Computed values

At the LAK on r2SCAN geometries level, an O atom (bonded to 2 Ga and 2 Zn at 1.93 to 2.13 Å) in a-InGaZnO₄ (quenched sample no. 4, free of defects) (remark: such values missed their lab check; a learned potential made the glass) shows a C_Q (e²qQ/h) of ¹⁷O of 2.81 MHz. At the r2SCAN level, an O atom (bonded to 2 In, 1 Ga and 1 Zn at 1.87 to 2.63 Å) in non-crystalline In–Ga–Zn oxide with [In]:[Ga]:[Zn] = 2:1:1 (quenched sample no. 4, free of defects) (remark: such values missed their lab check; a learned potential made the glass; the sign means little, as η is near 1) shows a C_Q (e²qQ/h) of ¹⁷O of 3.88 MHz and an asymmetry parameter of the nuclear quadrupole interaction of 0.94. According to r2SCAN, an O atom (bonded to 2 Ga and 1 Zn; 3.05 Å from the defect) at interstitial H (charge -1; as H on metal; nearest metals Zn at 1.7 Å, Zn at 1.7 Å, Ga at 2.8 Å, Ga at 3.0 Å and Ga at 3.4 Å) in amorphous In-Ga-Zn oxide (In:Ga:Zn = 1:3:2) (remark: such values missed their lab check; a learned potential made the glass; usually not the lowest form at this charge) has a C_Q (e²qQ/h) of ¹⁷O of -5.01 MHz and an asymmetry parameter of the nuclear quadrupole interaction of 0.81. At the HSE06 on r2SCAN geometries level, an O atom (bonded to 1 In, 1 Ga and 2 Zn; 3.83 Å from the defect) at interstitial H (charge -1; as H on metal; nearest metals Ga at 1.5 Å, Ga at 2.3 Å, Zn at 2.5 Å, Zn at 3.0 Å and Ga at 3.1 Å) in non-crystalline In–Ga–Zn oxide with [In]:[Ga]:[Zn] = 1:1:4 (remark: such values missed their lab check; a learned potential made the glass; usually not the lowest form at this charge) shows a C_Q (e²qQ/h) of ¹⁷O of 2.49 MHz. According to HSE06 on r2SCAN geometries, an O atom (bonded to 3 Ga; 3.09 Å from the defect) at interstitial H (charge +1; as a hydroxyl; nearest metals Ga at 2.5 Å, Ga at 2.6 Å, Ga at 2.6 Å, Ga at 3.2 Å and Ga at 3.3 Å) in a-Ga₂O₃ (remark: such values missed their lab check; a learned potential made the glass) has a C_Q (e²qQ/h) of ¹⁷O of 6.52 MHz. At the r2SCAN level, an O atom (neighbours In at 2.03 Å (which has 5 O), In at 2.09 Å (5 O), In at 2.19 Å (6 O); 2.68 Å from the defect) at an O vacancy (charge +2; the missing O was bonded to 3 In and 1 Ga; nearest metals Ga at 2.1 Å, In at 2.5 Å, In at 2.5 Å, In at 2.6 Å and Zn at 2.8 Å) in amorphous In-Ga-Zn oxide (In:Ga:Zn = 4:1:1) (remark: such values missed their lab check; a learned potential made the glass) shows a C_Q (e²qQ/h) of ¹⁷O of 5.29 MHz and an asymmetry parameter of the nuclear quadrupole interaction of 0.61. According to r2SCAN with semicore states, an O atom (bonded to 4 In at 2.16 to 2.23 Å) (the higher in coupling of 2 such) in non-crystalline In–Ga–Zn oxide with [In]:[Ga]:[Zn] = 10:1:1 (quenched sample no. 2, free of defects) (remark: such values missed their lab check; a learned potential made the glass) has a C_Q (e²qQ/h) of ¹⁷O of 1.61 MHz. At the HSE06 on r2SCAN geometries level, an O atom (bonded to 1 Ga and 2 Zn; to 1 In, 1 Ga and 2 Zn without the defect; 2.38 Å from the defect) at an O vacancy holding two H (charge +2; as one H on metal and a hydroxyl; the missing O was bonded to 1 In, 1 Ga and 2 Zn; nearest metals In at 2.0 Å, Zn at 2.2 Å, Zn at 2.4 Å, Ga at 2.6 Å and Zn at 3.5 Å) in amorphous In-Ga-Zn oxide (In:Ga:Zn = 1:1:2) (remark: such values missed their lab check; a learned potential made the glass; includes a lasting rearrangement of the glass) shows a C_Q (e²qQ/h) of ¹⁷O of 5.37 MHz. According to r2SCAN with semicore states, an O atom (bonded to 1 In, 1 Ga and 2 Zn at 1.83 to 2.34 Å) in non-crystalline In–Ga–Zn oxide with [In]:[Ga]:[Zn] = 3:1:2 (quenched sample no. 5, free of defects) (remark: such values missed their lab check; a learned potential made the glass; the sign means little, as η is near 1) has a C_Q (e²qQ/h) of ¹⁷O of 3.31 MHz. According to LAK on r2SCAN geometries, an O atom (bonded to 1 In, 1 Ga and 1 Zn; 3.34 Å from the defect) (the higher in coupling of 2 such) at an O vacancy holding one H (charge -1; as H on metal; the missing O was bonded to 2 In and 2 Zn; nearest metals In at 2.1 Å, Zn at 2.2 Å, Zn at 2.3 Å, In at 2.4 Å and In at 2.8 Å) in amorphous In-Ga-Zn oxide (In:Ga:Zn = 4:2:3) (remark: such values missed their lab check; a learned potential made the glass; it may ionize in a larger cell; metals trap two of the electrons, and in HSE06 such forms are almost never as stable as charge +1) has a C_Q (e²qQ/h) of ¹⁷O of 4.92 MHz.